{"compound": "ordered Hf1.5Zr0.5In", "space_group": "P-3m1, #164", "method": "PET-OMAD-S (machine-learned potential)", "average volume per atom [Å³/atom]": 21.2}
{"compound": "InRhIrTi", "space_group": "I-4m2, #119", "method": "HSE06", "electronic DOS in a window of about ±0.2 eV centered on the Fermi energy [states/eV per atom]": 0.228, "mean magnitude of the group velocity on the Fermi surface [10⁵ m/s]": 7.933}
{"compound": "α-Zr", "method": "r2SCAN", "a [angstrom]": 3.241, "c lattice constant [angstrom]": 5.167, "calculated density [g/cm³]": 6.444, "average nearest-neighbor distance [angstrom]": 3.190, "minimum distance from Zr to its nearest neighbors [angstrom]": 3.190, "d_max from Zr to its first coordination shell [angstrom]": 3.241, "expt.": "a = 3.23, c = 5.14 Å (α), density = 6.51 g/cm³ (hcp, 293 K)"}
{"compound": "In4SbPBi2", "space_group": "I-4, #82", "system": "(001) biaxial strain, ε = +2%", "method": "PBEsol", "ΔE vs. the undeformed cell [meV/atom]": 4.413, "average in-plane normal stress (+ tensile, − compressive) [GPa]": 1.034}